Computed values

* Zr$_5$AlC$_2$ (space group P$\bar{6}$m2, no. 187): PET-OMAD-S (machine-learned potential) atomic volume 17.5 Å^3/atom
* AgIn$_2$AsTe$_2$ (space group I$\bar{4}$m2, no. 119): r2SCAN meta-GGA lowest zone-center optical phonon frequency (negative if imaginary) 29.47 cm⁻¹